Computed values

- PuOCl (space group R-3m): r2SCAN+rVV10 shifted to the HSE06 gap refractive index at long wavelengths 2.03, electronic permittivity 4.13, refractive index at 589 nm 2.12, birefringence at long wavelengths 0.161, birefringence at 589 nm 0.247, Abbe number 11
- Zr3Pt3Sb4 (space group I-43d): r2SCAN shifted to the HSE06 gap refractive index at long wavelengths 4.92, electronic permittivity 24.2, refractive index at 589 nm 5.42, onset of direct absorption at 1 per μm 1.38 eV, calculated onset above band gap 0.28 eV, onset of direct absorption at 10 per μm 1.46 eV
- orthorhombic C15H14N2 (space group Fdd2): r2SCAN+rVV10 shifted to the HSE06 gap refractive index at long wavelengths 1.93, electronic permittivity 3.72, refractive index at 589 nm 2.09, birefringence at long wavelengths 0.689, birefringence at 589 nm 1.002, onset of direct absorption at 1 per μm 3.00 eV
- orthorhombic NH4Cl·NH3 (space group Pca21): r2SCAN+rVV10 shifted to the HSE06 gap refractive index at long wavelengths 1.43, electronic permittivity 2.05, refractive index at 589 nm 1.44, birefringence at long wavelengths 0.003, birefringence at 589 nm 0.003, Abbe number 52
- cubic Fr2NaAcF6 (space group Fm-3m): r2SCAN shifted to the HSE06 gap refractive index at long wavelengths 1.54, electronic permittivity 2.38, refractive index at 589 nm 1.55, Abbe number 81, onset of direct absorption at 1 per μm 8.15 eV, calculated onset above band gap 0.40 eV
- BaCaZr2O6 (space group Imm2): r2SCAN shifted to the HSE06 gap refractive index at long wavelengths 2.02, electronic permittivity 4.07, refractive index at 589 nm 2.06, birefringence at long wavelengths 0.005, birefringence at 589 nm 0.004, Abbe number 37
- KGaP2O7 (space group P21/c): r2SCAN shifted to the HSE06 gap refractive index at long wavelengths 1.59, electronic permittivity 2.53, refractive index at 589 nm 1.60, birefringence at long wavelengths 0.009, birefringence at 589 nm 0.009, Abbe number 82
- Ba3Zr2MoO9 (space group C2/m): r2SCAN+U shifted to the HSE06 gap refractive index at long wavelengths 2.21, electronic permittivity 4.87, refractive index at 589 nm 2.31, birefringence at long wavelengths 0.025, birefringence at 589 nm 0.036, onset of direct absorption at 1 per μm 3.07 eV
- triclinic UCl3·7H2O (space group P-1): r2SCAN+rVV10 shifted to the HSE06 gap refractive index at long wavelengths 1.62, electronic permittivity 2.63, refractive index at 589 nm 1.65, birefringence at long wavelengths 0.044, birefringence at 589 nm 0.054, Abbe number 29
- triclinic C20H17F5N2O2 (space group P1): r2SCAN+rVV10 shifted to the HSE06 gap refractive index at long wavelengths 1.68, electronic permittivity 2.82, refractive index at 589 nm 1.71, birefringence at long wavelengths 0.164, birefringence at 589 nm 0.178, Abbe number 34
- orthorhombic Na5FeO4 (space group Pbca): r2SCAN+U shifted to the HSE06 gap refractive index at long wavelengths 1.69, electronic permittivity 2.85, refractive index at 589 nm 1.74, birefringence at long wavelengths 0.020, birefringence at 589 nm 0.022, Abbe number 19
- monoclinic Cs2OsH7 (space group C2/c): r2SCAN shifted to the HSE06 gap refractive index at long wavelengths 1.77, electronic permittivity 3.13, refractive index at 589 nm 1.87, birefringence at long wavelengths 0.025, birefringence at 589 nm 0.165, onset of direct absorption at 1 per μm 2.28 eV